Simulation summary

Calculations on a surface Ta atom (bonded to 5 N, and to O and N of the adsorbate; 0.2 Å below the adsorbate-free surface's top heavy atom) beside intact adsorbed N2O on bare cubic TaN(100), distorted (coverage 0.65 per nm²) with PBEsol ΔSCF on r2SCAN+rVV10 geometries (remark: its lab check passed, but had no case like this; the thin slab distorts; the surface is metastable, as it has a lower form; the slab is probably too thin, so it may be 0.4 eV off; at best metastable, as a reacted form is lower) yield a Ta 4f7/2 chemical shift referenced to the substrate's own Ta 4f7/2 line of 0.53 eV.